| formula | system | functional | remark | core-level C 1s binding energy (from the vacuum level of the adsorbate-free surface, calibrated to one measured line) [eV] |
|---|---|---|---|---|
| fluorinated (0001) surface of α-Al2O3 with a bridging F density of 15.3 nm⁻² | C atom (in CH2; bonded to 2 H, and to F and Al of the surface) of reacted CH2 (turned into CH2F (with F from the slab, on Al)), 0.73 nm⁻² coverage | HSE06 ΔSCF on r²SCAN+rVV10 geometries | its lab check passed, but had no case like this; other products may be lower | 291.87 |
| amorphous HfO2 surface with OH at an areal density of 6.7 nm⁻² | C atom (in C8H24N4Ta; bonded to 3 H and N; one of 8 alike) of the adsorbed product of the step O-H* + Ta(NMe2)5 → O-Ta(NMe2)4* + HNMe2, 0.84 nm⁻² coverage | HSE06 ΔSCF on r²SCAN+rVV10 geometries | its lab check passed, but had no case like this; one small patch, and a learned potential made the glass; the product may have lower forms | 290.48 |
| amorphous Si3N4 slab terminated by NH2 (4.3 nm⁻²) and NH (4.3 nm⁻²) | C atom (in a molecule with no bond to the surface; bonded to 3 C and Ru; one of 2 alike) of intact adsorbed Ru(EtCp)2, 0.86 nm⁻² coverage | PBEsol ΔSCF on r²SCAN+rVV10 geometries | its lab check passed, but had no case like this; one small patch, and a learned potential made the glass; the surface is metastable, as it has a lower form | 289.12 |
| α-cristobalite SiO2(101) with 4.9 Cl per nm² | C atom (in C2H6Ga; bonded to 3 H and Ga; one of 2 alike) of reacted GaMe3 (split into C2H6ClGa (with Cl from the slab, with no bond to the surface) and CH3 (on Si)), coverage 0.61 per nm² | HSE06 ΔSCF on r²SCAN+rVV10 geometries | its lab check passed, but had no case like this; other products may be lower | 289.55 |